Compound & Symmetry & Method & Result \\
\hline
GaCrV & I4mm, tetragonal & r2SCAN & volume 13.8 Å³/atom \\
Zn$_5$Zr$_3$ & Cmmm, orthorhombic & r2SCAN & interband ε2 (0.5 eV) 31; interband ε2 (0.75 eV) 38; interband ε2 (1 eV) 31; interband ε2 (1.25 eV) 29; interband ε2 (1.5 eV) 25; interband ε2 (2 eV) 20 \\